Calculated properties

Crystal, Space group, Theory, Remark, Energy relative to the composition-weighted average of La4N3F3 and La4N3H3 in their P2/m forms [meV per atom]
La4N3HF2, Pm, PBE, doubtful: it includes the strain energy of another functional's geometry, -1.382